First-principles data

Crystal  Symmetry  Functional  Remark  Result
Ru₄CSi₃  R3  MACE-MPA-0 (machine-learned potential)  -  Hill shear modulus 74.38 GPa; E_Hill 192.9 GPa; elastic tensor component C11 286.9 GPa; elastic tensor component C12 116.1 GPa; elastic tensor component C13 72.28 GPa; elastic tensor component C33 329.8 GPa
Ga2AlSbAs2  P3m1  PBEsol  -  Hill shear modulus 33.47 GPa; E_Hill 84.86 GPa; elastic tensor component C11 107.3 GPa; elastic tensor component C12 40.17 GPa; elastic tensor component C13 31.71 GPa; elastic tensor component C33 127.1 GPa
AgSbSeTe  P3m1  SevenNet-l3i5 (machine-learned potential)  -  Hill shear modulus 5.50 GPa; E_Hill 15.96 GPa; elastic tensor component C11 63.88 GPa; elastic tensor component C12 44.61 GPa; elastic tensor component C13 48.56 GPa; elastic tensor component C33 79.58 GPa
CdGe2Te3  P-3m1  SevenNet-l3i5 (machine-learned potential)  -  Hill shear modulus 18.78 GPa; E_Hill 49.58 GPa; elastic tensor component C11 74.33 GPa; elastic tensor component C12 28.72 GPa; elastic tensor component C13 33.99 GPa; elastic tensor component C33 70.98 GPa
ordered Zr₀.₂₅Hf₀.₇₅Si₂  Amm2  SevenNet-l3i5 (machine-learned potential)  -  Hill shear modulus 70.56 GPa; E_Hill 179.1 GPa; Hill-averaged Poisson ratio 0.269; polycrystalline P-wave velocity 5.598 km/s; transverse elastic wave velocity in the polycrystal 3.146 km/s; ΘD (elastic) 409.1 K
NbFeSb  F-43m  WC  -  Hill shear modulus 86.03 GPa; E_Hill 223.1 GPa; elastic tensor component C11 338.5 GPa; elastic tensor component C12 104.8 GPa; elastic tensor component C44 69.97 GPa
potassium indium bromide (KInBr₂)  P3̄m1  PET-OMAD-S (machine-learned potential)  -  Hill shear modulus 5.66 GPa; E_Hill 15.33 GPa; elastic tensor component C11 20.99 GPa; elastic tensor component C12 15.30 GPa; elastic tensor component C13 14.70 GPa; elastic tensor component C33 28.88 GPa
Zn4S3Te  Cm  Stillinger-Weber (force field)  -  Hill shear modulus 33.50 GPa; E_Hill 88.94 GPa; Hill-averaged Poisson ratio 0.328; polycrystalline P-wave velocity 5.366 km/s; transverse elastic wave velocity in the polycrystal 2.717 km/s; ΘD (elastic) 322.6 K
ordered Sn₀.₅Ge₀.₂₅Si₀.₂₅  P4̄m2  PBEsol  doubtful  Hill shear modulus 29.98 GPa; E_Hill 76.57 GPa; elastic tensor component C11 102.4 GPa; elastic tensor component C12 25.89 GPa; elastic tensor component C13 43.08 GPa; elastic tensor component C33 85.98 GPa
PtFe₃SiS₂  R3̄m  PET-OMat-S (machine-learned potential)  doubtful: it relaxed to a cell whose proportions differ from the given one's by over 8%  Hill shear modulus 53.92 GPa; E_Hill 140.8 GPa; elastic tensor component C11 171.6 GPa; elastic tensor component C12 82.09 GPa; elastic tensor component C13 93.47 GPa; elastic tensor component C33 212.5 GPa
Ga3AlP4  P-4m2  r2SCAN  -  Hill shear modulus 56.13 GPa; E_Hill 139.0 GPa; elastic tensor component C11 173.5 GPa; elastic tensor component C12 30.01 GPa; elastic tensor component C13 62.27 GPa
AsSbSeTe₂  R3m  PET-MAD-S 1.6+D3(BJ) (machine-learned potential)  -  Hill shear modulus 16.94 GPa; E_Hill 42.86 GPa; elastic tensor component C11 70.27 GPa; elastic tensor component C12 21.21 GPa; elastic tensor component C13 19.19 GPa; elastic tensor component C33 33.16 GPa
iridium nickel silicide (IrNi₂Si₆)  Immm  PET-OMat-S (machine-learned potential)  -  Hill shear modulus 39.32 GPa; E_Hill 109.2 GPa
FeSbI  Pmn2₁  PBEsol+U  -  Hill shear modulus 55.74 GPa; E_Hill 133.0 GPa; Hill-averaged Poisson ratio 0.193; polycrystalline P-wave velocity 4.327 km/s; transverse elastic wave velocity in the polycrystal 2.668 km/s
magnesium cadmium zinc oxide (Mg₂CdZnO₄)  P4/mmm  PBE  -  Hill shear modulus 73.71 GPa; E_Hill 189.2 GPa; elastic tensor component C11 223.5 GPa; elastic tensor component C12 108.4 GPa; elastic tensor component C13 105.8 GPa
cadmium magnesium zinc telluride (Cd₂MgZnTe₄)  Aem2  PET-OMat-S (machine-learned potential)  -  Hill shear modulus 14.54 GPa; E_Hill 38.42 GPa; highest phonon frequency at q = 0 for the cell used in the calculation 246.5 1/cm; energy difference ΔE with respect to the I4̄ ordered configuration 2.631 meV per atom; Hill-averaged Poisson ratio 0.322; polycrystalline P-wave velocity 3.316 km/s